Calculated properties

Ca3Ga4Al2 in C2/m by PBEsol => electronic density of states near the Fermi level (within about 0.4 eV) 0.403 states/eV per atom
Ti5Cu2Al3 in P-1 by BEEF-vdW => electronic density of states near the Fermi level (within about 0.4 eV) 0.945 states/eV per atom
YNiAl4 in P21/m, neutral Ni vacancy, 24-atom cell by optB88-vdW => electronic density of states near the Fermi level (within about 0.4 eV) 0.342 states/eV per atom
Mg2Sc6CO in Fm-3m, zinc-on-magnesium substitution (ZnMg), 1-in-6 replacement by LDA => electronic density of states near the Fermi level (within about 0.4 eV) 0.956 states/eV per atom
Y4PdS2 in Cmcm, neutral C interstitial, 28-atom cell by r2SCAN => electronic density of states near the Fermi level (within about 0.4 eV) 0.568 states/eV per atom
Ti3Co5 in Cmmm by PBEsol => electronic density of states near the Fermi level (within about 0.4 eV) 0.771 states/eV per atom, spin polarisation of the electronic states near the Fermi level -9.28 %, maximum site-projected spin moment 0.341 Bohr magnetons
MnFe3Se4F4 in P3m1 by r2SCAN+rVV10 => electronic density of states near the Fermi level (within about 0.4 eV) 0.542 states/eV per atom, spin polarisation of the electronic states near the Fermi level -26.46 %, maximum site-projected spin moment 4.037 Bohr magnetons
La3Au8Al3 in P-1, neutral missing gold atom (VAu) (site 4 of 4), 28-atom simulation cell by PBEsol => electronic density of states near the Fermi level (within about 0.4 eV) 0.545 states/eV per atom
SrNi2Si in Pmmn, neutral silicon on the nickel site (SiNi), 32-atom simulation cell by HSE06 => electronic density of states near the Fermi level (within about 0.4 eV) 0.341 states/eV per atom
ordered Zr0.5Ti0.5Te2 in P2/m, antimony-on-zirconium substitution (SbZr), 1-in-4 replacement by r2SCAN+rVV10 => electronic density of states near the Fermi level (within about 0.4 eV) 0.310 states/eV per atom
MgTiPd14 in P4/mmm, neutral magnesium on the palladium site (MgPd) (site 2 of 5), 32-atom simulation cell by PBEsol (remark: doubtful: the average over energy may be far from the value at the Fermi level itself, and can even change the other way) => electronic density of states near the Fermi level (within about 0.4 eV) 0.981 states/eV per atom
Fe3RhCo2 in P4/mmm by PBEsol => electronic density of states near the Fermi level (within about 0.4 eV) 0.949 states/eV per atom, spin polarisation of the electronic states near the Fermi level -59.73 %, maximum site-projected spin moment 2.929 Bohr magnetons
HfZrNb2Sn2 in I4mm, gallium-on-tin substitution (GaSn) (next to 4 Hf, 4 Nb and 1 Zr), 1-in-10 replacement by HSE06 => electronic density of states near the Fermi level (within about 0.4 eV) 0.477 states/eV per atom
Ta11Nb in Cmmm, lead-on-tantalum substitution (PbTa) (site 2 of 5), dopant: Pb, 9.09% by r2SCAN => electronic density of states near the Fermi level (within about 0.4 eV) 0.896 states/eV per atom
HfZr4Se7Te3 in P3m1, neutral missing zirconium atom (VZr) (site 4 of 4), 45-atom simulation cell by r2SCAN+D3(BJ)+SOC => electronic density of states near the Fermi level (within about 0.4 eV) 0.322 states/eV per atom
Pd5Cu2Sb in Fmmm, lead-on-antimony substitution (PbSb), 1-in-4 replacement by PBEsol => electronic density of states near the Fermi level (within about 0.4 eV) 0.544 states/eV per atom
Sr2CoPdN in P4/mmm by r2SCAN => electronic density of states near the Fermi level (within about 0.4 eV) 0.423 states/eV per atom
Ru7Rh5 in P3m1, iron-on-rhodium substitution (FeRh) (site 4 of 5), dopant: Fe, 20% by LDA => electronic density of states near the Fermi level (within about 0.4 eV) 1.063 states/eV per atom, spin polarisation of the electronic states near the Fermi level -0.36 %, net spin magnetic moment per cell 1.81 Bohr magnetons, maximum site-projected spin moment 2.089 Bohr magnetons
Ru3PtPd2Si3 in Pm, neutral missing ruthenium atom (VRu) (next to 3 Pd, 2 Pt, 3 Ru and 5 Si), 36-atom simulation cell by PBEsol => electronic density of states near the Fermi level (within about 0.4 eV) 0.660 states/eV per atom
Ru2RhAl3 in P4/mmm, Mn substituting for Rh, 1 in 4 by HSE06 => electronic density of states near the Fermi level (within about 0.4 eV) 0.263 states/eV per atom, spin polarisation of the electronic states near the Fermi level -6.24 %, net spin magnetic moment per cell 4.579 Bohr magnetons, maximum site-projected spin moment 4.240 Bohr magnetons
WVMo2Se8 in Cm by v2-sregTM => electronic density of states near the Fermi level (within about 0.4 eV) 0.364 states/eV per atom
RhNi5In3Sn3 in Pmm2 by r2SCAN => electronic density of states near the Fermi level (within about 0.4 eV) 0.468 states/eV per atom
ZrNiAuAl in P-6m2, neutral missing zirconium atom (VZr) (8-fold site), 32-atom simulation cell by r2SCAN => electronic density of states near the Fermi level (within about 0.4 eV) 0.478 states/eV per atom
WV2O6 in P4_2/mnm, tin-on-vanadium substitution (Sn_V), 1-in-8 replacement by LDA => electronic density of states near the Fermi level (within about 0.4 eV) 0.536 states/eV per atom, spin polarisation of the electronic states near the Fermi level 53.64 %, net spin magnetic moment per cell 14.15 Bohr magnetons, maximum site-projected spin moment 1.732 Bohr magnetons
Ba4Sr5Ir in I4/mmm, neutral missing strontium atom (VSr) (14-fold site), 30-atom simulation cell by r2SCAN+SOC => electronic density of states near the Fermi level (within about 0.4 eV) 1.174 states/eV per atom
MnPt5As in P4/mmm by LDA => electronic density of states near the Fermi level (within about 0.4 eV) 0.491 states/eV per atom, spin polarisation of the electronic states near the Fermi level 40.62 %, maximum site-projected spin moment 3.782 Bohr magnetons, MCA energy (positive for easy-axis anisotropy) -0.146 meV atom⁻¹, MAE density (easy axis if positive) -1.549 MJ/m³, local orbital moment on the most magnetic species 0.043 Bohr magnetons
ScZr3Sn2 in P-4m2 by PBEsol => electronic density of states near the Fermi level (within about 0.4 eV) 0.876 states/eV per atom
Sc3SiC in Pm-3m, Sn substituting for Si, 1 in 8 by HSE06 => electronic density of states near the Fermi level (within about 0.4 eV) 0.361 states/eV per atom
MgIrZn2O6 in R3, neutral zinc on the iridium site (ZnIr), 40-atom simulation cell by LDA => electronic density of states near the Fermi level (within about 0.4 eV) 0.449 states/eV per atom
BaIrPdIn2 in P4/nmm, neutral interstitial iridium (Ir_i), 30-atom simulation cell by r2SCAN+rVV10 => electronic density of states near the Fermi level (within about 0.4 eV) 0.499 states/eV per atom
Fe2P-type Pt2Ge by r2SCAN => electronic density of states near the Fermi level (within about 0.4 eV) 0.221 states/eV per atom, isotropic shear modulus μ (Hill approximation) 36.61 GPa, E_VRH 103.2 GPa, elastic stiffness coefficient c11 228.7 GPa, elastic stiffness coefficient c12 185.5 GPa, elastic stiffness coefficient c13 173.6 GPa
ordered Ta0.5Nb0.5N in P3m1 by r2SCAN-L => electronic density of states near the Fermi level (within about 0.4 eV) 0.193 states/eV per atom